Simulation summary

Q: What does HSE06 give for ordered Mg$_{0.25}$Zn$_{0.75}$Se (space group I$\bar{4}$2m, #121)?
A: The formation enthalpy is -1.0 eV/atom.

Q: What does r2SCAN+U give for Co1 Cu1 Mg1 O3 (space group P2$_1$/m, #11)?
A: The formation enthalpy is -1.7 eV/atom.

Q: What does HSE06 give for Bi1 O7 Os1 W1 (space group P2$_1$, #4)?
A: The formation enthalpy is -1.3 eV/atom.

Task: estimate the r2SCAN result for Au1 Pd1 V1 (space group Pmmn, #59).
Answer: formation enthalpy -0.2 eV/atom

Task: estimate the r2SCAN result for Co17 Ge4 La2 Mn1 Si4 (space group Fmmm, #69).
Answer: formation enthalpy -0.3 eV/atom

Q: What does r2SCANh give for spinel tin nitride?
A: The formation enthalpy is 0.1 eV/atom.

Q: What does r2SCAN give for Sr3SnO4 (space group R3m)?
A: The formation enthalpy is -2.6 eV/atom.

Task: estimate the SCAN result for B2 Be3 Si1 (space group Pn$\bar{3}$m, #224).
Answer: formation enthalpy 0.0 eV/atom

Q: What does r2SCAN give for K4 Mg1 Te9 Ti4 (space group P3m1, #156)?
A: The formation enthalpy is -1.0 eV/atom.

Q: What does r2SCAN+rVV10 give for Au2 Cu1 Se4 Ti1 (space group P2/m, #10)?
A: The formation enthalpy is -0.5 eV/atom.

Q: What does r2SCAN give for EuNi3N3 (space group C2/c)?
A: The formation enthalpy is -0.2 eV/atom.

Task: estimate the r2SCAN result for Au2 P2 Th1 (space group P$\bar{3}$m1, #164).
Answer: formation enthalpy -0.7 eV/atom

Task: estimate the r2SCAN result for half-Heusler MnNiAs.
Answer: formation enthalpy -0.4 eV/atom

Q: What does r2SCAN give for Ge1 Nb1 O4 (space group Cc, #9)?
A: The formation enthalpy is -2.3 eV/atom.

Task: estimate the r2SCAN result for B2 Co5 Mn1 Sc2 (space group P4/mbm, #127).
Answer: formation enthalpy -0.4 eV/atom

Q: What does r2SCAN give for Mg$_2$(CH$_2$O$_2$N)(BO$_3$) (space group Ama2, #40)?
A: The formation enthalpy is -1.9 eV/atom.

Q: What does r2SCAN give for Ag4 F4 K3 N4 Na1 O12 (space group Pm, #6)?
A: The formation enthalpy is -1.0 eV/atom.

Q: What does r2SCAN+rVV10 give for ZnTe (space group F-43m)?
A: The formation enthalpy is -0.5 eV/atom.
Experimentally, ZnTe (F-43m) has a formation enthalpy of -28.5 kcal/mol, or -0.618 eV/atom (298 K).

Task: estimate the r2SCAN result for ordered Rb$_{0.5}$Li$_{0.5}$C (space group P4/nmm, #129).
Answer: formation enthalpy 0.1 eV/atom

Task: estimate the r2SCAN result for Cu1 F6 Sc1 Sr1 (space group P1, #1).
Answer: formation enthalpy -3.6 eV/atom

Task: estimate the r2SCAN result for Cs2Ag2BeAs2 (space group C2/m).
Answer: formation enthalpy -0.4 eV/atom

Task: estimate the r2SCANh result for Cs7(CN)Br6 (space group R3).
Answer: formation enthalpy -1.7 eV/atom

Task: estimate the r2SCAN+rVV10 result for Fe2PdS4 (space group R-3m).
Answer: formation enthalpy -0.3 eV/atom

Q: What does r2SCAN give for N4 Si1 W1 Zn1 (space group R3m, #160)?
A: The formation enthalpy is -0.4 eV/atom.

Task: estimate the r2SCAN result for ditungsten trinitride (space group Cm, #8).
Answer: formation enthalpy -0.6 eV/atom

Q: What does r2SCAN give for AlPO4 (space group Imma)?
A: The formation enthalpy is -2.6 eV/atom.
Experimentally, AlPO4 (phase not stated) has a formation enthalpy of -1733.8 kJ/mol (single crystal, 298 K).

Task: estimate the r2SCAN result for Nb1 O3 Y1 (space group I4/mmm, #139).
Answer: formation enthalpy -3.0 eV/atom

Q: What does r2SCAN give for RbSmGaH7 (space group P21/c)?
A: The formation enthalpy is -0.3 eV/atom.

Q: What does r2SCAN give for BaAu2NbS4 (space group P21)?
A: The formation enthalpy is -1.1 eV/atom.

Q: What does r2SCAN give for Gd1 O4 Zr1 (space group P1, #1)?
A: The formation enthalpy is -3.4 eV/atom.

Task: estimate the r2SCAN+rVV10 result for Ag1 La1 Mg1 Se3 (space group P6$_3$/mmc, #194).
Answer: formation enthalpy -1.3 eV/atom

Task: estimate the HSE06 result for Cs2 In1 S4 Tl1 (space group C2, #5).
Answer: formation enthalpy -0.9 eV/atom